tetragonal Hf1 Mn1 Ru2 Sc2 (I4/mmm) by vdW-DF2 (remark: doubtful: it includes the strain energy of another functional's geometry) => mixing energy relative to Sc3MnRu2 and Hf3MnRu2 in the P4/mmm structure 3.617 meV atom⁻¹